First-principles data

scalar-relativistic r²SCAN predicts that an isolated pair of neutral Mg and K atoms (lowest electronic state found, positive if the K end is positive) has a dipole moment with the atoms 1.5 Å apart of 5.72 D, a dipole moment with the atoms 1.6 Å apart of 5.87 D, a dipole moment with the atoms 1.8 Å apart of 6.11 D, a dipole moment with the atoms 2 Å apart of 6.22 D, a dipole moment with the atoms 2.2 Å apart of 6.26 D and a dipole moment with the atoms 2.4 Å apart of 6.31 D.
PBE0-D3(BJ) gives gaseous SbCl2(OEt) an electric dipole moment of 1.68 D, an E(HOMO) of -8.42 eV, a theoretical HOMO–LUMO gap of 6.84 eV, a ZPVE of 190.5 kJ mol⁻¹, an absolute entropy at 298 K (standard state) of 403 J/(mol K) and a wavenumber of the strongest IR-active mode in the harmonic approximation of 1086 cm⁻¹.
ωB97X-D3(BJ) gives gaseous CH3CH2SSiH2OSiH2OH a dipole moment μ of 2.66 D.
ωB97X-D3(BJ) gives gaseous RhH(Me-amd)Cl(CO) (Me-amd: N,N'-dimethylacetamidinate) a dipole moment μ of 6.61 D.
rev-vdW-DF2 predicts that gaseous HfBr4 (from the crystal with space group Pa-3, 8 formula units per primitive cell, hypothetical packing copied from the Ti analogue) has a dipole moment μ of 0.00 D, a smallest harmonic vibrational wavenumber ν̃_min of 62 cm⁻¹ and a mean r(Hf–Br) of 2.453 Å.
ωB97X-D3(BJ) predicts that gaseous Si(OSiH3)3(OC(O)(CH3)) has a dipole moment μ of 1.88 D.
PBE0-D3(BJ) predicts that gaseous Fe(guan)3 (guan: N,N'-diisopropyl-2-dimethylamidoguanidinato) (remark: a ground state's spin is unsure) has an electric dipole moment of 0.00 D, an E(HOMO) of -5.26 eV, a theoretical HOMO–LUMO gap of 3.87 eV, a ZPVE of 2286.7 kJ mol⁻¹, an absolute entropy at 298 K (standard state) of 1090 J/(mol K) and a wavenumber of the strongest IR-active mode in the harmonic approximation of 1555 cm⁻¹.
ωB97M-V without VV10//ωB97X-D3(BJ) gives gaseous ZrF4(PH3) (name: tetrafluoro(phosphine)zirconium) a μ of 4.31 D.